Task: estimate the HSE06 on r2SCAN+rVV10 geometries result for the P21/c phase of HfO2 (pinned to the (111) surface mesh of the polar phase at 0% biaxial strain, own lowest-energy film orientation) (remark: not checked against measurements; the monoclinic phase is strongly distorted).
Answer: HOMO energy relative to the polar Pca2_1 film, anion-aligned -0.15 eV and CBM position referenced to the CBM of the polar Pca21 film, using anion alignment 0.01 eV

Task: estimate the HSE06 on r2SCAN+rVV10 geometries result for Ca-doped, O-deficient tetragonal Hf0.5Zr0.5O2 (P42/nmc) with Ca on 3.12% of cation sites and compensating vacancies on 1.56% of O sites (coherent with the (111) plane of the polar phase at -2% biaxial strain, in its own most stable orientation, one SQS supercell (Zr16Hf15CaO63)) (remark: not checked against measurements; the tetragonal cell is distorted, and is tetragonal only on average).
Answer: HOMO energy relative to the polar Pca2_1 film, anion-aligned -0.01 eV and CBM position referenced to the CBM of the polar Pca21 film, using anion alignment 0.35 eV